Computed values

TPSS gives a rhenium atom occupying a molybdenum lattice site in intermetallic NbMoCr<sub>4</sub> (F-43m) (1 out of 4) a DOS within ~0.4 eV of E<sub>F</sub> of 1.287 states/eV per atom.
SG4 predicts that NbRuNiAl (F-43m) (remark: without LO-TO splitting) has a maximum zone-center phonon frequency (no LO-TO splitting) of 303 cm⁻¹.
MACE-MPA-0 (machine-learned potential) gives Zr2V3Pt (P63/mmc) (remark: without LO-TO splitting) a maximum zone-center phonon frequency (no LO-TO splitting) of 207 cm⁻¹.
r²SCAN predicts that Ni substituting for Al in Ti4AlC3 (P63/mmc) (16.7% Ni) has a lattice parameter along the a axis of 3.066 Å, a lattice constant c of 23.52 Å, an average bond length at the dopant site (12 nearest neighbors) of 2.956 Å and a volumetric strain based on volume per atom of -0.696 %.